First-principles data

SnGeSi₂O₈ [No. 65] / LMBJ / effective mass of electrons 0.37 m₀
HfZrSnSe₆ [No. 149] / mBEEF / effective mass of electrons 0.44 m₀
Sb₃O₄I [No. 123] / DFT (PBEsol) / effective mass of electrons 0.20 m₀
KAuF6 [R-3] / r2SCAN meta-GGA (remark: doubtful: two programs disagree under PBEsol) / effective mass of electrons 5.56 m₀
Li₆OTe₂ [No. 164] / HSE06 hybrid DFT / effective mass of electrons 0.64 m₀
Be₄CdS₅ [No. 119] / MN15-L / effective mass of electrons 0.40 m₀
Be₂CuInS₄ [No. 121] / DFT (PBEsol) / effective mass of electrons 0.26 m₀
TiRuAl₂ [No. 216] / SCAN+rVV10 / effective mass of electrons 0.41 m₀
In₂GaP₃ [No. 36] / DFT-LDA / effective mass of electrons 0.05 m₀
BaBe₂PAs [No. 107] / HSE06 hybrid DFT / effective mass of electrons 0.50 m₀
MgCd₂HgSe₄ [No. 38] / DFT-LDA (remark: doubtful: the gap is so narrow that the bands may be inverted) / effective mass of electrons 0.03 m₀
LiMgBO₃ [No. 2] / optPBE-vdW / effective mass of electrons 0.54 m₀
La₂SSe₂ [No. 71] / DFT (PBEsol) / effective mass of electrons 0.65 m₀
KNa₅H₄F₂ [No. 65] / HSE06 hybrid DFT / effective mass of electrons 1.00 m₀
CaSnTe₂ [No. 166] / DFT-LDA / effective mass of electrons 0.19 m₀
CaGaInS₄ [No. 125] / LMBJ / effective mass of electrons 0.46 m₀
Cs₂TiBr₅I [No. 107] / HSE06 hybrid DFT (remark: doubtful) / effective mass of electrons 2.25 m₀
SnTl₂Se₂O₈ [No. 166] / r2SCAN meta-GGA / effective mass of electrons 0.63 m₀
SrZn₂Cl₆ [No. 12] / AM05 / effective mass of electrons 0.58 m₀
BaCaSe₂O₆ [No. 148] / r2SCAN+D3(BJ) / effective mass of electrons 1.91 m₀
PSeBr [R3m] / rev-vdW-DF2 / effective mass of electrons 0.41 m₀
CsNO2 [Imm2] / r2SCAN meta-GGA (remark: doubtful) / effective mass of electrons 3.93 m₀
Cu₆SnMoSe₄S₄ [No. 44] / r2SCAN+rVV10 / effective mass of electrons 0.16 m₀
Tl₂MgSiS₄ [No. 121] / DFT (PBEsol) / effective mass of electrons 0.29 m₀